Calculated properties

r2SCAN+rVV10 run on a 3-atom Mo cluster on bare RuO2(110), unreacted with the surface (remark: this method missed its lab check; rests on an intact structure that is metastable against reacting with the surface; the slab's magnetism may be an artefact) finished: energy of the heaped or upright form less the flat-lying form = 1.90 eV
RPBE run on cluster of 3 Au atoms on Ta(110), not reacted with the substrate (remark: the same calculation in r2SCAN+rVV10 missed its lab check) finished: energy of the heaped or upright form less the flat-lying form = 1.49 eV
RPBE run on cluster of 4 Ti atoms on Cu(111), not reacted with the substrate (remark: the same calculation in r2SCAN+rVV10 missed its lab check) finished: energy of the heaped or upright form less the flat-lying form = 0.48 eV
r2SCAN+rVV10 run on Ni_3 cluster supported on a MoS2 monolayer, not reacted with the substrate (remark: this method missed its lab check) finished: energy of the heaped or upright form less the flat-lying form = 1.13 eV
RPBE run on Au_3 cluster on the clean distorted cubic TaN(100) surface, not reacted with the substrate (remark: the same calculation in r2SCAN+rVV10 missed its lab check; a soft, vacancy-free slab, unlike the real crystal) finished: energy of the heaped or upright form less the flat-lying form = 0.57 eV
GGA-PBEsol run on Ru_4/Gr, not reacted with the substrate (remark: the same calculation in r2SCAN+rVV10 missed its lab check) finished: energy of the heaped or upright form less the flat-lying form = -0.17 eV
RPBE run on cluster of 4 Cu atoms on Ti(0001), not reacted with the substrate (remark: the same calculation in r2SCAN+rVV10 missed its lab check; the slab's magnetism may be an artefact) finished: energy of the heaped or upright form less the flat-lying form = 1.17 eV
HSE06+D3(BJ)//r2SCAN+rVV10 run on Sb_2 on α-cristobalite SiO2(101) with 4.9 F/nm², not reacted with the substrate (remark: the same calculation in r2SCAN+rVV10 missed its lab check) finished: energy of the heaped or upright form less the flat-lying form = 0.10 eV
RPBE run on Au_4/TiN(100) (clean surface), not reacted with the substrate (remark: the same calculation in r2SCAN+rVV10 missed its lab check; a larger cell may hold a lower, longer shape) finished: energy of the heaped or upright form less the flat-lying form = 1.27 eV
HSE06+D3(BJ)//r2SCAN+rVV10 run on Au_2 on clean monoclinic HfO2(-111), not reacted with the substrate (remark: the same calculation in r2SCAN+rVV10 missed its lab check) finished: energy of the heaped or upright form less the flat-lying form = 0.67 eV
HSE06+D3(BJ)//r2SCAN+rVV10 run on 4-atom bismuth nucleus on the clean α-Al2O3(0001) surface, not reacted with the substrate (remark: the same calculation in r2SCAN+rVV10 missed its lab check; the flat form isn't level) finished: energy of the heaped or upright form less the flat-lying form = -0.33 eV
GGA-PBEsol run on cluster of 2 Au atoms on W(110), not reacted with the substrate (remark: the same calculation in r2SCAN+rVV10 missed its lab check) finished: energy of the heaped or upright form less the flat-lying form = 2.05 eV
r2SCAN+rVV10 run on 4-atom Al cluster on the bare (001) surface of tetragonal, β-Mo2N-type W2N, not reacted with the substrate (remark: this method missed its lab check; the program warned about an electronic state; the slab's magnetism may be an artefact; the surface is metastable, as it has a lower form) finished: energy of the heaped or upright form less the flat-lying form = 1.66 eV
rev-vdW-DF2 run on In_4/MgO(100) (clean surface), not reacted with the substrate (remark: the same calculation in r2SCAN+rVV10 missed its lab check) finished: energy of the heaped or upright form less the flat-lying form = 0.92 eV
r2SCAN+rVV10 run on cluster of 2 Rh atoms on Ru(0001), not reacted with the substrate (remark: this method missed its lab check) finished: energy of the heaped or upright form less the flat-lying form = 3.05 eV
r2SCAN+rVV10 run on a 3-atom Cu cluster on Si0.5Ge0.5(100)-(2×1), with one H on each dimer atom, unreacted with the surface (remark: this method missed its lab check; rests on an intact structure that is metastable against reacting with the surface; the flat form isn't level) finished: energy of the heaped or upright form less the flat-lying form = 0.36 eV
rev-vdW-DF2 run on Mn_3/AlN(10-10) (clean surface), not reacted with the substrate (remark: the same calculation in r2SCAN+rVV10 missed its lab check; the heaped form may be barely stable, or a saddle; the flat form isn't level) finished: energy of the heaped or upright form less the flat-lying form = 0.45 eV
r2SCAN+rVV10 run on Ag_6 on bare Si(100)-p(2×2) with tilted (buckled) dimers, not reacted with the substrate (remark: this method missed its lab check) finished: energy of the heaped or upright form less the flat-lying form = 0.88 eV
r2SCAN+rVV10 run on a 4-atom Ru cluster on bare monoclinic ZrO2(-111), unreacted with the surface (remark: this method missed its lab check) finished: energy of the heaped or upright form less the flat-lying form = 0.13 eV
RPBE run on a 4-atom Pd cluster on bare β-Mo2N(001), unreacted with the surface (remark: the same calculation in r2SCAN+rVV10 missed its lab check) finished: energy of the heaped or upright form less the flat-lying form = 1.91 eV
GGA-PBEsol run on Pt_4/β-Si3N4(0001) (bare surface), not reacted with the substrate (remark: the same calculation in r2SCAN+rVV10 missed its lab check; the surface is metastable, as it has a lower form) finished: energy of the heaped or upright form less the flat-lying form = 0.67 eV
RPBE run on Cu_3 cluster on Mo(110) with a 1/2 ML (2×1) O overlayer in threefold hollows, not reacted with the substrate (remark: the same calculation in r2SCAN+rVV10 missed its lab check) finished: energy of the heaped or upright form less the flat-lying form = 0.92 eV
HSE06+D3(BJ)//r2SCAN+rVV10 run on Mg_2 cluster supported on a WSe2 monolayer, not reacted with the substrate (remark: the same calculation in r2SCAN+rVV10 missed its lab check; the heaped form may be barely stable, or a saddle) finished: energy of the heaped or upright form less the flat-lying form = 0.38 eV
GGA-PBEsol run on Mo 5-mer on monolayer hexagonal BN, not reacted with the substrate (remark: the same calculation in r2SCAN+rVV10 missed its lab check) finished: energy of the heaped or upright form less the flat-lying form = -1.30 eV